Calculated properties

With PBEsol ΔSCF on r²SCAN+rVV10 geometries, we obtain for a Cl atom (bonded to B) of intact adsorbed BCl3 on bare amorphous Al2O3 (coverage 0.90 per nm²) (remark: not checked against measurements; one small patch, and a learned potential made the glass; at best metastable, as a reacted form is lower; a bond of the surface opens) a core-level Cl 2p3/2 binding-energy shift (relative to Cl bonded to B in gaseous BCl3) of -1.71 eV.